WSSe, isolated sheet, +3% in-plane biaxial strain / GGA-PBEsol / mean nearest-neighbour (NN) spacing 2.464 Å / vertical distance between the top and bottom atoms 3.173 Å / shortest Se–neighbor distance in the first coordination shell 2.538 Å / longest Se bond length in the first coordination shell 2.538 Å